Within r2SCAN+rVV10, the (100) facet of sodium magnesium aluminum sulfide NaMg2AlS4 in I-42m (d_slab = 9.0 Å) is found to have a γ_surf of 0.9 J/m².

Within HSE06, the (100) surface of Zr2AuC in Cmcm (4.9 Å film) (remark: doubtful: it includes the strain energy of another functional's geometry) is found to have a γ_surf of 2.3 J/m².

Within r2SCAN, the (010) AsMgPSi surface in Cc (d_slab = 12.4 Å) is found to have a γ_surf of 0.8 J/m².

The (110) surface of Sr4CaTe5 in I4/mmm (9.8 Å film) was studied in MACE-MPA-0 (machine-learned potential), where its γ_surf equals 0.3 J/m².

The (11-20) facet of magnesium hafnium arsenide MgHfAs2 in R3m (d_slab = 5.7 Å) was studied in PET-OMAD-S (machine-learned potential), where its γ_surf equals 1.2 J/m².

The (100) surface of MgZr3N4 in I4/mmm (4.5 Å film) was studied in PBEsol, where its γ_surf equals 1.6 J/m².

Within PET-MAD-S 1.6 (machine-learned potential), the (110) Pb3S3Se2Sn2 surface in I4mm (d_slab = 11.8 Å) is found to have a γ_surf of 0.1 J/m².

Within PET-OMat-S (machine-learned potential), the (10-10) surface of Mg3RhPt2In3 in P-62m (20.0 Å film) is found to have a γ_surf of 1.0 J/m².

The (10-10) facet of hafnium manganese germanide Hf2Mn3Ge in P63/mmc (d_slab = 8.5 Å) was studied in SevenNet-0 (machine-learned potential), where its γ_surf equals 2.1 J/m².

Within PBEsol, the (110) chalcopyrite In0.5Ga0.5As surface (d_slab = 10.4 Å) is found to have a γ_surf of 0.6 J/m².

Within PBEsol, the (100) facet of Pt4Ni3Ga intermetallic in I4/mmm (d_slab = 3.8 Å) is found to have a γ_surf of 2.2 J/m².

The (110) surface of TiPd2Zn3 in P4mm (9.0 Å film) was studied in LDA (remark: doubtful: it includes the strain energy of another functional's geometry), where its γ_surf equals 1.8 J/m².

Within MACE-MPA-0 (machine-learned potential), the (100) tetragonal CoO6Sr2W surface (d_slab = 11.0 Å) (remark: not the ground state) is found to have a γ_surf of 1.0 J/m².

The (111) surface of Cs2UBr6 in Fm-3m (19.1 Å film) was studied in r2SCAN (remark: doubtful: it includes the strain energy of another functional's geometry), where its γ_surf equals -0.1 J/m².

The (10-10) facet of Pt2NiAl4 intermetallic in R-3m (d_slab = 6.0 Å) was studied in r2SCAN+rVV10, where its γ_surf equals 2.0 J/m².

Within LDA, the (10-10) facet of Pt2PdSn6 intermetallic in P-3m1 (d_slab = 3.9 Å) (remark: doubtful: it includes the strain energy of another functional's geometry) is found to have a γ_surf of 1.0 J/m².

The (010) facet of ZrIrGa2 intermetallic in Cmcm (d_slab = 9.7 Å) was studied in PBEsol, where its γ_surf equals 1.7 J/m².

Within BEEF-vdW, the (100) ordered Ba0.5Sr0.5Au2 surface in Immm (d_slab = 7.1 Å) (remark: doubtful: it includes the strain energy of another functional's geometry) is found to have a γ_surf of 0.6 J/m².

Within PBEsol, the (111) surface of PtCu3 in Pm-3m (4.2 Å film) is found to have a γ_surf of 1.8 J/m².

The (10-10) facet of NiPtBi2 intermetallic in P-3m1 (d_slab = 11.1 Å) was studied in vdW-DF-C09, where its γ_surf equals 1.1 J/m².

The (010) surface of YTaN2O in Pmc21 (6.1 Å film) was studied in HISS+SOC (remark: doubtful: it includes the strain energy of another functional's geometry), where its γ_surf equals 0.8 J/m².

Within PBEsol, the (100) facet of scandium silver arsenide ScAgAs2 in P4/nmm (d_slab = 9.6 Å) is found to have a γ_surf of 1.2 J/m².

Within PET-MAD-S 1.6 (machine-learned potential), the (001) facet of molybdenum palladium nitride Mo3Pd2N in P4132 (d_slab = 6.8 Å) is found to have a γ_surf of 2.8 J/m².

Within PET-OMat-S (machine-learned potential), the (100) facet of Zr2Co2Sn intermetallic in P4/mbm (d_slab = 3.5 Å) is found to have a γ_surf of 1.5 J/m².

The (11-20) surface of IrRh2CoAl4 in R-3m (10.4 Å film) was studied in LDA (remark: doubtful: it includes the strain energy of another functional's geometry), where its γ_surf equals 2.4 J/m².

The (100) facet of CaMgPt2Al intermetallic in I-4m2 (d_slab = 8.2 Å) was studied in PBEsol, where its γ_surf equals 1.2 J/m².

The (100) facet of potassium silver selenide KAgSe in P4/nmm (d_slab = 13.3 Å) was studied in PBEsol, where its γ_surf equals 0.4 J/m².

Within vdW-DF-cx, the (101) facet of RuRh4Al5 intermetallic in P4/mmm (d_slab = 11.7 Å) (remark: doubtful: it includes the strain energy of another functional's geometry) is found to have a γ_surf of 3.1 J/m².

Within vdW-DF-C09, the (010) double perovskite IrLa2O6Zn surface (d_slab = 11.5 Å) (remark: doubtful: it includes the strain energy of another functional's geometry) is found to have a γ_surf of 1.7 J/m².

The (110) facet of Ni2AgCuIn8 intermetallic in P422 (d_slab = 13.9 Å) was studied in PBEsol, where its γ_surf equals 0.7 J/m².

Within MACE-MPA-0 (machine-learned potential), the (110) facet of YbPb intermetallic in P4/mmm (d_slab = 12.5 Å) is found to have a γ_surf of 0.6 J/m².

the (100) BaCoO8Te2 surface in C2/m (d_slab = 4.2 Å) was studied in PBEsol, where its γ_surf equals 0.5 J/m².